At the harmonic transition-state theory on r2SCAN+rVV10//rev-vdW-DF2 level, the step in which adsorbed CH3C(CH)NC and adsorbed O react to give adsorbed CH3C(C)NC and adsorbed OH on Ni(111) (remark: the same calculation in rev-vdW-DF2 missed its lab check on barriers) shows a log10 of the forward rate constant in s⁻¹ (200 °C, per site at unit coverages) of 1.7, a log10 of the forward rate constant in s⁻¹ (300 °C, per site at unit coverages) of 3.7, a log10 of the forward rate constant in s⁻¹ (400 °C, per site at unit coverages) of 5.2 and a log10 of the backward rate constant in s⁻¹ (300 °C, per site at unit coverages) of 3.2.
At the r²SCAN level, wurtzite Al0.75Sc0.25N with La on 8.33% of the cation sites ((0001) film at +3% biaxial strain, one quasi-random Al32Sc12La4N48 cell) (remark: not checked against measurements) shows a static permittivity perpendicular to c (at fixed strain) of 11.40 and a static permittivity along c (at fixed strain) of 17.09.
According to r2SCAN-D4/SMD//B3LYP-D4, HCl attack in aqueous solution that breaks the Si–Si bond of the silicon model compound SiH3-SiH3 (microsolvated by 3 additional H2O, c(preassociated etchant) = 1 mol/L, direct path without an adduct) (remark: this method missed its lab check) has a Gibbs energy of the reactant complex relative to the separated reactants (25 °C) of 29.4 kJ/mol and a Gibbs energy of the transition state relative to the separated reactants (Si-Cl forms, Si-Si breaks and H transfer, 25 °C) of 135.8 kJ/mol.
According to LAK on r2SCAN geometries, an In atom (with a share of the trapped electrons; neighbours O at 2.12, 2.17 and 2.63 Å; nearest metal Zn at 2.73 Å; 2.98 Å from the defect) at interstitial H (charge -1; as a hydroxyl; nearest metals In at 2.5 Å, Zn at 2.5 Å, In at 2.8 Å, Ga at 2.9 Å and In at 3.0 Å) in reduced-density amorphous InGaZnO4 (ρ = 4.75 g cm⁻³) (remark: such values missed their lab check, which had only other elements; a learned potential made the glass; metals trap two of the electrons, and in HSE06 such forms are almost never as stable as charge +1) has a quadrupole coupling C_Q of ¹¹⁵In of 421 MHz and a field-gradient asymmetry η of 0.79.
According to RPBE on rescaled rev-vdW-DF2 geometries, Sb in place of one Si atom 0.4 Å below the Si-terminated TaSi2(10-12) surface (remark: the same calculation in rev-vdW-DF2 missed its lab check on pure metals) has a substitution energy (Sb taken from gaseous SbH3 minus 3/2 H2, Si returned to solid Si) of -1.63 eV and a segregation energy (from the like site 4.2 Å deep, negative if this site is favored) of -2.38 eV.
According to r2SCAN+rVV10 on rescaled rev-vdW-DF2 geometries, substitutional N on one Al site 1.1 Å below the Al-terminated Al3Ti(110) surface (N shifts off the site during geometry optimization) (remark: the same calculation in rev-vdW-DF2 missed its lab check on pure metals; metastable, as a structure with a displaced host atom lies lower) has a substitution energy (N taken from gaseous NH3 minus 3/2 H2, Al returned to solid Al) of 1.51 eV and a segregation energy (from the like site 4.0 Å deep, negative if this site is favored) of 0.21 eV.
According to r2SCAN-D4//ωB97X-D3(BJ), the process HfClBr(g) + e⁻ → HfBr(g) + Cl⁺(g) + 2e⁻ (remark: not checked against measurements) has a thermochemical threshold energy at 0 K of 18.46 eV.
At the RPBE on r2SCAN+rVV10 geometries level, one Sn atom on free-standing monolayer 1H-MoSe2 with two neighbouring empty Se columns (remark: not checked against measurements; leaving the opening costs more) shows a barrier to pass through the sheet from where it lands of 1.53 eV.
At the RPBE//rev-vdW-DF2 level, the reaction SiBr3I* → SiBr3* + I* on Si-terminated TiSi(210) (axes b < c < a) (remark: it probably has a faster way to split; DFT didn't follow the whole path) shows an activation barrier from the adsorbed reactant of 0.36 eV and an energy of the transition state relative to the gas-phase reactant of 0.40 eV.
According to r2SCAN-D4//ωB97X-D3(BJ), the gas-phase ion-pair formation e⁻ + SiCl(SH) → SiCl⁺ + SH⁻ + e⁻ (remark: not checked against measurements) has a thermochemical threshold energy at 0 K of 8.88 eV.
According to BEEF-vdW on rescaled rev-vdW-DF2 geometries, B out-diffusion at the Cu(111) surface (B areal density 2.0 nm⁻², from the energetically preferred site 2.15–4.3 Å below the surface to that in the top 2.15 Å) (remark: not checked against measurements) has an overall barrier (without zero-point energy) of 0.91 eV.
At the scalar-relativistic Hartree-Fock level, the indium–hafnium neutral-atom pair in isolation (lowest-lying state found, measured from the free-atom dissociation limit) (remark: not checked against measurements) shows an interaction energy (0.4 Å apart) of 7880.3 eV, an interaction energy (0.45 Å apart) of 5426.8 eV, an interaction energy (0.5 Å apart) of 3834.7 eV, an interaction energy (0.6 Å apart) of 2070.3 eV, an interaction energy (0.7 Å apart) of 1186.5 eV and an interaction energy (0.8 Å apart) of 697.0 eV.